DFT results

When the reaction O-Hf(NEt2)3* + NH3 → O-Hf(NH2)(NEt2)2* + HNEt2 (co-reactant's ligand exchange; following O-H* + Hf(NEt2)4 → O-Hf(NEt2)3* + HNEt2; the grafted Hf is bonded to one O and one OH of the surface) on α-cristobalite SiO2(101) terminated by 4.9 non-geminal single silanol groups per nm² (1.63 nm² cell) is calculated with r2SCAN+rVV10, the ZPE contribution to the surface reaction barrier Ea, referenced to the adsorbed reactant is -0.13 eV, the difference in zero-point energy between the transition state and the separated reactants is -0.03 eV, the zero-point energy correction to the adsorption energy before reaction is 0.10 eV and the zero-point vibrational energy (ZPVE) correction to the reaction energy between separated reactants and separated products is 0.05 eV.